With LDA, we obtain for orthorhombic Bi2 O2 S1 (space group Pnnm, #58) (ε_[001] = +1%, uniaxial) (remark: doubtful) a computed electronic band gap of 0.7 eV.
Calculations on MgHfF6 (space group R-3) (on the lattice of MgTiF6) with TM (remark: doubtful: it relaxed to a cell whose proportions differ from the given one's by over 8%) yield a computed electronic band gap of 7.8 eV.